| compound | symmetry | method | theoretical smallest direct gap [eV] |
|---|---|---|---|
| rhombohedral CaBaPCl | R3m, #160 | ωB97X | 6.730 |